First-principles data

Q: What does PBE0-D3(BJ)//ωB97X-D3(BJ) give for gaseous SiH2(NHMe2) (name: (dimethylamine)dihydridosilicon) (remark: not checked against measurements)?
A: The vertical IP is 7.23 eV and the adiabatic ionisation energy is 6.62 eV.

Q: What does ωB97M-V//ωB97X-D3(BJ) give for gaseous Co(PF3)3 (name: tris(trifluorophosphine)cobalt) (remark: not checked against measurements)?
A: The vertical IP is 8.18 eV and the adiabatic ionisation energy is 7.11 eV.